Simulation summary

Compound; Space group; System; Functional; Remark; Result
P segregated to the coincidence interface between Cu(001) and TiN(001); -; most open Cu site, solute density 1/0.83 nm⁻², coincidence cell 13:9, twist 33.7°, ε(TiN) = 1.5%, 1.5%; r2SCAN; "not checked against measurements; an idealized interface, with no sites tried inside the TiN"; ΔE_seg (bulk Cu substitutional reference, negative = exothermic segregation) -0.39 eV
reaction Ti(CH3CH(CH3)O)2* → Ti(CH3CH(CH3)O)(CH3C(CH3)O)* + H* on Si/Ti-terminated C54-TiSi2(131) (axes a < b < c); -; -; RPBE//rev-vdW-DF2; the barrier may be too low, as DFT didn't follow the whole path; Ea from the adsorbed reactant 1.11 eV
near-interface Ga vacancy, Al2SiO5 on (0001) GaN; -; 0.8 Å into the GaN from interface 1 (Ga-face (0001) GaN against Al2SiO5), site bonded to 3 N + 1 O; HSE06; "one site in one model; a metastable level; a broken-symmetry spin state; this method missed its lab check"; "+1/0 trap level above the GaN valence band edge 1.41 eV; distance below the GaN CBM of the Fermi level at which charge states +1 and 0 have equal formation energy 1.80 eV; (+1/0) charge transition level above the VBM of amorphous Al2SiO5 2.19 eV; EC − Et (+1/0, a-Al2SiO5) 3.52 eV; 0/-1 trap level above the GaN valence band edge 1.31 eV; distance below the GaN CBM of the Fermi level at which charge states 0 and -1 have equal formation energy 1.90 eV"
a-In–Ga–Zn–O with cation ratio In:Ga:Zn = 2:1:3; -; "O atom (bonded to 4 In; 3.09 Å from the defect) at an O vacancy (charge 0; the missing O was bonded to 3 In and 1 Zn; nearest metals In at 1.7 Å, Zn at 1.9 Å, In at 2.5 Å, In at 2.6 Å and In at 3.2 Å)"; LAK on r2SCAN geometries; "such values missed their lab check; a learned potential made the glass; includes a lasting rearrangement of the glass"; ¹⁷O QCC (C_Q) -1.34 MHz
clean InP(110); -; reaction Bi (adatom) + P (top layer) → Bi (top layer) + P (adatom) (an adatom's exchange into the top layer), 1.47 nm² cell; transition-state theory on rev-vdW-DF2//r2SCAN+rVV10; not checked against measurements; "decadic logarithm of the kinetic constant for passing over the barrier, k in s⁻¹, at 400 °C 5.3; decadic logarithm of the kinetic constant for passing over the barrier, k in s⁻¹, at 550 °C 6.7; decadic logarithm of the kinetic constant for passing over the barrier, k in s⁻¹, at 700 °C 7.6"
the reactant complex of the gas-phase reaction RuCp2 + Si(OH)(OSiH3)3 → RuCp(OH) + Si(OSiH3)3(cyclo[CHCHCHCHCH]); -; "singlet; second reactant: a molecular model of a lone silanol; surface modeled: silica"; PBE0-D3(BJ)//ωB97X-D3(BJ); not checked against measurements; relative enthalpy at 298 K (vs. separated reactants) -43.5 kJ mol⁻¹
a-In–Ga–Zn–O with cation ratio In:Ga:Zn = 2:1:1; -; "O atom (bonded to 2 In, 1 Ga and 1 Zn; 2.87 Å from the defect) at an O vacancy holding one H (charge -1; as H on metal; the missing O was bonded to 3 In and 1 Zn; nearest metals In at 1.8 Å, In at 2.1 Å, Zn at 2.2 Å, In at 2.3 Å and Ga at 3.2 Å)"; r2SCAN; "not checked against measurements; a learned potential made the glass; it may ionize in a larger cell; metals trap two of the electrons, and in HSE06 such forms are almost never as stable as charge +1; without the cell's charged background, about 0.2 eV higher per unit of positive charge; with the core hole its sign may differ"; "initial-state oxygen 1s core-electron binding energy minus its mean value in the film without defects 0.34 eV; initial-state chemical shift of the O 1s XPS binding energy from the same atom's defect-free value -0.05 eV"
anatase TiO2 with 4 Sb for Ti and 1 Ti vacancy in 16 formula units; -; lowest arrangement found, stress-free, space group P1, the ideal anatase cell's axes a ≤ b, single domain at 0 K and fixed strain; PBEsol; the same calculation in r2SCAN+rVV10 missed its lab check; "average total (electronic + ionic) dielectric constant 30.9; static dielectric constant ε0 in the a direction 32.1; static dielectric tensor component εbb 42.1; total (ionic + electronic) dielectric constant in the c direction 18.7"
amorphous gallium zinc oxide with an atomic Ga:Zn ratio of 1:5; -; O atom (bonded to 2 Ga and 1 Zn at 1.83 to 1.96 Å), defect-free, melt-quenched sample 4; HSE06 on r2SCAN geometries; "such values missed their lab check; a learned potential made the glass"; ¹⁷O QCC (C_Q) 5.15 MHz
reaction Si2Cl6* → SiCl2SiCl3* + Cl* on Ni-terminated δ-Ni2Si(100) (axes b < a < c) precovered with 3.8 Cl per nm²; -; lateral cell area: 1.05 nm²; harmonic transition-state theory on r2SCAN+rVV10//rev-vdW-DF2; "the same calculation in rev-vdW-DF2 missed its lab check on clean surfaces' barriers; the layer rearranges into a higher form than its reference, and a lower one may exist; DFT didn't follow the whole path; may be too fast, as any rise to the separated fragments isn't counted"; "200 °C forward rate constant, log10(k/s⁻¹) 5.7; 300 °C forward rate constant, log10(k/s⁻¹) 6.8; 400 °C forward rate constant, log10(k/s⁻¹) 7.6"
alpha-quartz silica; P3_221; complex of an Al atom occupying a Si lattice site and the Li interstitial, charge -1, spin 1/2, about C1 symmetry, nucleus: Al with 4 O at 1.70 to 1.76 Å and 1 Li at 2.56 Å, part of the defect, 5.06 Å from the atom with the most spin; PBEsol on HSE06 geometries; "this charge is never the stable one; the sign means little, as η is near 1"; ²⁷Al CQ 7.55 MHz
reaction of the F⁻ anion with SiF3–OSi(OH)3 (model compound for SiO2) that cleaves the Si–O linkage in water; -; +1 explicit H2O, [etchant] = 1 M, associative route; LC-ωPBE-D3(BJ)/SMD//B3LYP-D4; "this method missed its lab check; with so few waters the barrier may be far off"; "ΔG‡ at 25 °C (maximum rise in G from the reactants or any prior minimum) 68.8 kJ mol⁻¹; log10 of the per-bond transition state theory rate in s⁻¹ at 25 °C in 1 M etchant 0.7"
single Pd atom adsorbed on Al(111); -; -; RPBE; the same calculation in r2SCAN+rVV10 missed its lab check on metal adatoms; E_ads (vs. isolated atom, negative = bound) -3.712 eV
gallium antimonide; -; Sb antisite on the Ga site, ground-state configuration in each charge state; DD-r2SCAN; not checked against measurements; "defect relaxation volume for q = 0 24.8 Å3; slope of the defect formation energy versus biaxial strain in the (001) plane (tensile positive) for charge state 0 -98 meV/%; slope of defect formation energy vs. axial tensile strain, uniaxial stress in the [110] direction, q = 0 -48 meV/%"
gas-phase dissociative electron attachment e⁻ + Sc(NMe2)3 → Sc(NMe2)2⁻ + NMe2; -; -; PBE0-D3(BJ)//ωB97X-D3(BJ); not checked against measurements; thermochemical threshold at 0 K 3.08 eV
β-Si3N4(0001) with 6.0 NH2/nm² and 6.0 NH/nm²; -; "loss peak (mostly the N-H stretch of hydrogen-bonded NH2 bonded to Si; the higher in wavenumber of 2 such) in the infrared difference spectrum (after less before, reacting groups only, field normal to the surface, 20 cm-1 line width) of the step N-H* + N-Hf(NH2)3* → (N)2Hf(NH2)2* + NH3 (earlier: HfCl4 binds at N-H and loses Cl as HCl, then NH3 replaces the grafted group's Cl with NH2, releasing HCl (three times)), A_cell = 1.5 nm²"; r2SCAN+rVV10; "such values missed their lab check in r2SCAN+rVV10; the product may have lower forms"; vibrational frequency in the harmonic approximation 3338 cm⁻¹